We ran ωB97X-D3(BJ) on gaseous Ti(OH)3⁻ (singlet, anion of: trihydroxotitanium) and found that its zero-point energy is 0.945 eV, its lowest vibrational frequency in the harmonic approximation is 87 cm-1 and its ω_max (harmonic) is 3828 cm-1. We ran CCSD(T)//PBE0-D3(BJ) on the gas-phase reaction GaH2I → GaHI + H (remark: not checked against measurements) and found that its BDE at 298 K is 326.1 kJ mol⁻¹. When the 12 O atoms (those within 4 Å of the defect) at an O vacancy (charge +2; the missing O was bonded to 1 In, 2 Ga and 1 Zn; nearest metals Ga at 2.1 Å, In at 2.2 Å, Ga at 2.3 Å, Zn at 2.4 Å and Ga at 3.6 Å) in amorphous InGaZnO4 (cooled at 270 K/ps) is calculated with r2SCAN (remark: not checked against measurements; a learned potential made the glass; without the cell's charged background, about 0.2 eV higher per unit of positive charge), the average initial-state O 1s BE shift vs. the same atoms in the defect-free cell is 0.45 eV. We ran optB88-vdW//rev-vdW-DF2 on an adsorbed layer of SiH3 on Si-terminated Mo5Si3(110) (lateral cell area: 1.01 nm²) (remark: not checked against measurements; at best metastable in rev-vdW-DF2; a forced packing, past saturation) and found that its integral formation energy per adsorbate at 9.9 nm⁻², SiH4(g)/H2(g) references is 0.06 eV. When the fourth intermediate in the aqueous cleavage of the Si-O bond of SiF3-OSi(NH2)3 (a cluster model of silicon oxynitride) by OH⁻ (3 further explicit waters, etchant at 1 mol/L, associative path; at this point: adduct) is calculated with B3LYP-D4/C-PCM, the interatomic distance r(Si-O) for the bond to the departing group is 1.769 Å. When a free-standing (100) film of 8 cation layers cut from tetragonal (P42/nmc) ZrO2 (indexed on a 3.6 × 3.6 × 5.2 Å cell, with 1 HCl taken up on each face per 37 Å² cell) is calculated with one-shot HSE06 on r²SCAN+rVV10 orbitals and geometries (remark: this method missed its lab check; sensitive to the arrangement of H; the k-mesh can miss a band edge), the ionization energy from the bulk VBM averaged over both surfaces is 8.91 eV. We ran rev-vdW-DF2 on CH3C(C)C(CH)O on the (0001) surface of ruthenium and found that its sum of net atomic Bader charges over the adsorbate is -0.98 e, its ΔΦ (after minus before adsorption) at one adsorbate per 1.02 nm² is 0.22 eV and its highest adsorbate normal-mode frequency (harmonic approximation) is 3021 cm-1. When gaseous Ti(SiH3)(OMe)3⁺ (doublet, rearranged, cation of: trimethoxo(silyl)titanium) is calculated with ωB97X-D3(BJ), the net Hirshfeld charge on the Ti atom is 0.70 e and the Hirshfeld spin density on Ti is 0.99. We ran scalar-relativistic r²SCAN on the C–F pair (neutral atoms, isolated) (lowest state identified, negative values mean the fluorine end is negative) and found that its dipole at 0.6 Å internuclear separation is -3.61 D, its dipole at 0.7 Å internuclear separation is 3.53 D, its dipole at 0.8 Å internuclear separation is 3.68 D, its dipole at 0.9 Å internuclear separation is 3.03 D, its dipole at 1 Å internuclear separation is 2.39 D and its dipole at 1.1 Å internuclear separation is 1.83 D. We ran r²SCAN+rVV10//rev-vdW-DF2 on the bimolecular surface reaction of MoO2F2 and Si(CH3)3 adsorbates to MoO2F and SiF(CH3)3 adsorbates on the (110) face of molybdenum (remark: the same calculation in rev-vdW-DF2 missed its lab check; a lower minimum lies just before the saddle; only an estimate, as no saddle converged; further bonds break past the saddle) and found that its E_act vs. separately adsorbed reactants is 1.45 eV. When In on C's site in 4H-SiC (P63mc) (4H polytype, hexagonal (h) C site, charge +1, 2 unpaired electrons, no free-carrier scattering, 1e20 defects/cm³) is calculated with HSE06 (partly with r²SCAN force constants) + T-matrix and Boltzmann transport (remark: the same calculation in r2SCAN missed its lab check on dopants that give free carriers; leaves out scattering by the defect's spin or reorientation; from a small supercell, whose images affect the defect strongly), the average inverse relaxation time for phonon-defect scattering at 2 THz (mass term only) is 1.2 ns⁻¹, the average inverse relaxation time for phonon-defect scattering at 3 THz (mass term only) is 9.6 ns⁻¹, the average inverse relaxation time for phonon-defect scattering at 4 THz (mass term only) is 66 ns⁻¹, the average inverse relaxation time for phonon-defect scattering at 6 THz (mass term only) is 320 ns⁻¹, the average inverse relaxation time for phonon-defect scattering at 8 THz (mass term only) is 81 ns⁻¹ and the average inverse relaxation time for phonon-defect scattering at 12 THz (mass term only) is 74 ns⁻¹. We ran rev-vdW-DF2 on solid Nb(C5H4tBu)2Cl2 (P212121 molecular crystal, primitive cell of 4 formula units) and found that its density ρ is 1.546 g/cc, its smallest unit cell dimension is 10.220 Å, its second-longest unit-cell edge is 12.843 Å and its longest lattice parameter is 13.294 Å. We ran rev-vdW-DF2 on AlH2(CH3)* → AlH2* + CH3* on Al-terminated Al3Ti(110) (remark: this method puts whole depositions too far uphill) and found that its reaction energy for separately adsorbed reactants and products is 0.55 eV. We ran LC-ωPBE-D3(BJ)/SMD//B3LYP-D4 on the aqueous-phase reaction of HF2⁻ with GeH(GeH3)(OH)-GeH3 (Ge cluster model) that breaks the Ge-Ge bond (extra explicit H2O: 3, etchant: 1 mol/L, pathway: direct, no adduct) (remark: this method missed its lab check; ωB97M-V's barriers for Ge and SiGe are far above those from measured etch rates) and found that its ΔG‡(25 °C, largest rise from reactants or any earlier minimum) is 136.8 kJ mol⁻¹ and its log10 k (Eyring, per bond, k in s⁻¹, 25 °C, 1 M etchant) is -11.2. We ran scalar-relativistic ωB97M-V on an isolated pair of neutral Hf and W atoms (lowest electronic state found, classical scattering by the repulsive part of the potential, by centre-of-mass energy) (remark: not checked against measurements) and found that its transport cross section at 100 eV is 4.94 Å², its transport cross section at 300 eV is 3.39 Å², its transport cross section at 1000 eV is 2.08 Å² and its transport cross section at 3000 eV is 1.25 Å². We ran ωB97M-V//PBE0-D3(BJ) on the gas-phase reaction Zr(N(CH3)2)3Cp → ZrH(N(CH3)2)2Cp + CH3NCH2 (remark: not checked against measurements) and found that its reaction enthalpy at 298 K is 176.2 kJ mol⁻¹. When gaseous InCl2(NEt2) (name: dichloro(diethylamido)indium) is calculated with ωB97M-V//ωB97X-D3(BJ) (remark: the ion is at best metastable), the ΔE for cation relaxation from the neutral equilibrium structure is -0.59 eV. When polar o-Hf0.5Zr0.5O2 co-doped on the cation sublattice with Lu (12.5%) and Nb (12.5%) (fully relaxed (zero stress), one Hf12Zr12Lu4Nb4O64 SQS realization, single ferroelectric domain, Voigt axes 1 ∥ long lattice vector and 3 ∥ P counted from fluorite) is calculated with r2SCAN (remark: not checked against measurements), the d33 is -1.8 pm/V, the d31 is -6.5 pm/V, the d32 is -2.5 pm/V, the d15 is -4.9 pm/V, the d24 is 8.8 pm/V and the piezoelectric strain coefficient d33,f of a laterally clamped film, along c is -4.15 pm/V. When a boron-on-phosphorus substitution in B3 AlP (dopant-favourable growth limit, (Δμ_B, Δμ_P) = (-0.13, -1.49) eV with respect to the elements) is calculated with r²SCAN with HSE06 band edges (remark: not checked against measurements), the E_f(q = 0, EF = E_VBM) is 3.04 eV, the E_f(q = -1, EF = E_VBM) is 3.81 eV, the E_f(q = -2, EF = E_VBM) is 5.28 eV and the defect formation energy at mid-gap is 2.67 eV. We ran CCSD(T)//ωB97X-D3(BJ) on the gas-phase dissociative ionization e⁻ + BMe(OMe) → B(OMe) + CH3⁺ + 2 e⁻ (remark: not checked against measurements) and found that its 0 K thermochemical threshold energy is 12.08 eV. When the reaction CH2C(CH2)N* → CH2CN* + CH2* on Ni/Si-terminated NiSi(111) is calculated with rev-vdW-DF2 (remark: the surface itself rearranges), the length of the breaking C-C bond at the TS is 2.09 Å, the magnitude of the imaginary vibrational wavenumber at the saddle point, slab kept rigid is 237 cm-1, the q_Bader(ads) at the TS is -2.50 e and the zero-point energy correction to the forward activation energy is -0.10 eV. We ran LC-ωPBE-D3(BJ)/SMD//B3LYP-D4 on the aqueous cleavage of the Si-O bond of SiF3-OPO(OH)2 (a cluster model of phosphosilicate glass) by F⁻ (associative pathway, 3 additional explicit waters, etchant concentration 1 mol/L) (remark: this method missed its lab check; the change with temperature is unreliable) and found that its log10 k (Eyring, per bond, k in s⁻¹, 80 °C, 1 M etchant) is 7.3. When a native silicon interstitial in β-Si3N4 (P63/m, No. 176) (net magnetization 0 μB (q = +2), 1 μB (q = +1)) is calculated with HSE06 (remark: such values missed their lab check), the luminescence band width at 0 K for capture of an electron by the defect with charge +2 is 0.48 eV and the emission linewidth at 0 K for hole capture by the +1 charge state is 0.43 eV. We ran r²SCAN+rVV10//rev-vdW-DF2 on the elementary step Rh(cyclo[C(CHCH3)CHCHCHCH])(CHD)* → Rh(CHD)* + cyclo[C(CHCH3)CHCHCHCH]* over Rh(211) (chd: 1,3-cyclohexadiene) (remark: this method puts whole depositions too far uphill; the slab's lower magnetic state isn't used) and found that its reaction energy for separately adsorbed reactants and products is -0.67 eV. We ran ωB97M-V/SMD//B3LYP-D4 on Si-O cleavage in Si(OH)3-OPO(OH)2 (cluster model of PSG, etchant: OH⁻, solvent: water) (associative pathway, 3 additional explicit waters, etchant concentration 1 mol/L) (remark: this method missed its lab check) and found that its ΔG‡(25 °C, largest rise from reactants or any earlier minimum) is 49.6 kJ mol⁻¹ and its log10 k (Eyring, per bond, k in s⁻¹, 25 °C, 1 M etchant) is 4.1. We ran r²SCAN+rVV10 on the etch step F2(g) → F (on a further H) + F (on a further Si), with the surface's Si-H parted, which frees HF (the first reaction of F2 near the Si-H end group's bond of (*Si)3SiH) on Si(111), with one H on each top Si atom (1.15 nm² cell) and found that its ZPE correction to the reaction energy (separated reactants → product) is 0.06 eV. When a Ga atom (bonded to 5 O; 2.91 Å from the defect) at interstitial H (charge -1; as a hydroxyl; nearest metals Ga at 2.4 Å, Zn at 2.6 Å, Zn at 2.6 Å, In at 2.8 Å and Ga at 2.9 Å) in amorphous InGaZnO_x (In/Ga/Zn molar ratio 2/2/1) is calculated with r2SCAN (remark: not checked against measurements; a learned potential made the glass; it may ionize in a larger cell; metals trap two of the electrons, and in HSE06 such forms are almost never as stable as charge +1; without the cell's charged background, about 0.2 eV higher per unit of positive charge; with the core hole its sign may differ), the initial-state Ga 1s core-level binding energy shift relative to the Ga average in the defect-free film is 0.20 eV and the initial-state ΔBE(Ga 1s) vs. the same atom without the defect is 0.18 eV. We ran rev-vdW-DF2//r²SCAN+rVV10 on an inhibitor layer of trimethoxy(propyl)silane (bound by Si(nPr)(OMe)3 → SiC5H13O2* + CH3O*) on clean TiN (100) facet (slab cell with a surface area of 1.78 nm²) (remark: r2SCAN+rVV10 missed its lab check on layers' densities and losses; its electronic state is in doubt) and found that its ΔE_rxn per added molecule, 0 → 0.6 nm⁻² is -1.57 eV, its ΔE_rxn per added molecule, 0.6 → 1.1 nm⁻² is -1.71 eV, its ΔE_rxn per added molecule, 1.1 → 1.7 nm⁻² is -1.32 eV and its ΔE_rxn per added molecule, 1.7 → 2.2 nm⁻² is 0.31 eV. When MoO2Cl2 adsorbed on a full inhibitor layer of CF3COOH (bound by CF3COOH + OH* → C2O2F3* + H2O; 3.4 per nm²), less one molecule per cell, on amorphous SiO2 with 4.1 OH per 100 Å² of surface (slab cell with a surface area of 1.45 nm²) is calculated with ωB97M-V//r²SCAN+rVV10 (remark: not checked against measurements; one patch of a glass that a learned potential made; the slab has a lower form), the energy of molecular adsorption, with negative values meaning bound is -0.76 eV. We ran r²SCAN+rVV10 on wurtzite GaN carrying Mg on the cation sublattice at 4.17% site occupancy and O on the anion sublattice at 4.17% site occupancy (stress-free, single Ga46Mg2N46O2 special quasirandom structure, collective polarization reversal through the hexagonal-BN-like intermediate) (remark: this method missed its lab check; real films switch at far lower fields) and found that its intrinsic coercive field from max. dE/dP along the path, forward switching is 39.2 MV/cm and its homogeneous-switching coercive field from the path's steepest slope, backward is 39.1 MV/cm. We ran DLPNO-CCSD(T)/CBS//B3LYP-D4 plus ωB97M-V/SMD solvation on hydrolysis of the Si–N bond in the silicon nitride cluster model SiH(OH)2-NHSiH3 by water in aqueous solution (extra explicit H2O: 3, medium: pure water, mechanism: direct with no adduct) (remark: this method missed its lab check; ωB97M-V's Si-N barriers are far below those from measured etch rates) and found that its ΔG‡(25 °C, largest rise from reactants or any earlier minimum) is 91.8 kJ mol⁻¹ and its log10 of the Eyring rate constant per bond (s⁻¹) in pure water at 25 °C is -3.3. When gaseous SiCl(OMe)3⁺ (doublet, cation of: chlorotrimethoxysilane) is calculated with ωB97X-D3(BJ), the net Hirshfeld charge on the Si atom is 0.57 e, the net Hirshfeld charge on the Cl atom is 0.00 e, the lowest Hirshfeld charge on a single methoxo ligand is -0.01 e, the most positive Hirshfeld fragment charge of a methoxo (OCH₃) ligand is 0.40 e, the Hirshfeld spin density on Si is 0.01 and the Hirshfeld spin density on Cl is 0.01.